First-principles data

According to DFT (r2SCAN), Cd1 Cu1 O4 V1 [Cmcm] has a bulk modulus B0 of 116 GPa.

At the DFT (r2SCAN) level, the (011) surface of Dy1 Mn1 Os1 [Imma] shows a work function of 2.85 eV.